DFT results

r2SCAN+rVV10 on rescaled PBEsol geometries gives the tungsten impurity atom on the (0001) facet of hexagonal Ru (ruthenium) [#194] (unreconstructed, with the A step (close-packed, with a square microfacet), on the vicinal (01-19) surface with terraces 10.5 Å wide on average, between A and B steps in turn, one W per 8.1 Å of step, with W as an adatom on the terrace, in an hcp hollow) an atomic magnetic moment of tungsten of 0.0 μ_B. RPBE on rescaled PBEsol geometries predicts that the tungsten impurity atom on the (111) facet of cubic Rh (rhodium) [#225] (unreconstructed, with the B step (close-packed, with a triangular microfacet), on the vicinal (332) surface with terraces 12.3 Å wide, one W per 8.0 Å of step, with W attached to the step as an adatom) has an atomic magnetic moment of tungsten of 0.0 μ_B. r2SCAN meta-GGA gives a W substitutional (WMo) in cubic Mo (molybdenum) [#229] (108-site supercell) an atomic magnetic moment of tungsten of 0.00 μ_B.